compound; space group; functional; result
Al(HPO4)(H2PO4)·H2O; P21/c, monoclinic; r²SCAN+rVV10; "mean Bader basin volume (Al) 3.1 Å³; mean Bader basin volume (H) 1.5 Å³; mean Bader basin volume (P) 2.7 Å³; mean Bader basin volume (O) 15.2 Å³"
FrPaBr6; R-3m, rhombohedral; r²SCAN+rVV10; "mean Bader basin volume (Fr) 49.1 Å³; mean Bader basin volume (Pa) 18.8 Å³; mean Bader basin volume (Br) 40.9 Å³"
ScAu7Zn5; Imm2; DFT (r2SCAN); "mean Bader basin volume (Sc) 11.7 Å³; mean Bader basin volume (Au) 21.2 Å³; mean Bader basin volume (Zn) 11.5 Å³"
Ca2Bi2O5; P-1, triclinic; DFT (r2SCAN); "mean Bader basin volume (Ca) 12.3 Å³; mean Bader basin volume (Bi) 22.6 Å³; mean Bader basin volume (O) 16.0 Å³"